Computed values

r2SCAN meta-GGA gives Cu2ScSi2 (I4/mmm, no. 139) a ΔEf of -0.53 eV atom⁻¹.
r2SCAN meta-GGA predicts that OsSe2 (Pnnm) (temperature: 300) has a four-phonon contribution to the total scattering rate of heat-carrying phonons at 300 K (BTE, r2SCAN) of 2 % and a Λ50 at 300 K (phonon BTE, r2SCAN) of 80.8 nm.
Boltzmann equation in r2SCAN gives Cs5TaCu2P4 (P21/c) (temperature: 200) an average relative linewidth ⟨Γ/ω⟩ at 200 K from the r2SCAN phonon Boltzmann equation of 5.6 % and a r2SCAN BTE coherent share of κ_lat at 200 K of 51 %.
HSE06 hybrid DFT predicts that KMgP (P4/nmm, no. 129) has a volume per atom of 24.9 A^3/atom.
r2SCAN+rVV10 predicts that Bi2CaCu (P4/nmm, no. 129) has a magnetic moment per atom of 0.00 μB/atom.
HSE06 hybrid DFT gives Ba3WO6 (tribarium tungstate) (P21/c, no. 14) a magnetic moment per atom of 0.00 μB/atom.
r2SCAN+rVV10 predicts that NbO8UV (P-1, no. 2) has a min. optical phonon freq. of -22 1/cm and a highest optical phonon frequency for q → 0 including the nonanalytic term of 1019 1/cm.
DFT (PBE) predicts that Au2BaBi2 (P21/m, no. 11) has a ΔEf of -0.54 eV atom⁻¹.
PBEsol, for the best-conducting or the mean polarisation gives AlNaSi3 (I4mm, no. 107) (wavelength: 300, thickness: 10) (remark: above a zero of ε1 at 2.40 eV that is too damped to count) a lowest plasmon energy for the electric field along the most conductive direction or averaged over directions of 14.81 eV.
G0W0 from r2SCAN, before the exciton predicts that GaBF4 (Pbcn) has a calculated G0W0 band gap without excitonic effects of 8.58 eV.
r2SCAN+D4 gives ClF4NO (I4/m, no. 87) a volume per atom of 13.9 A^3/atom.
r2SCAN+rVV10 with independent particles and G0W0's gap, at 1064 nm gives INbTe (R3m, no. 160) a refractive-index anisotropy Δn at 1064 nm (when below the direct energy gap) of 1.136 and a n at 1064 nm (for ħω < direct Eg) of 4.01.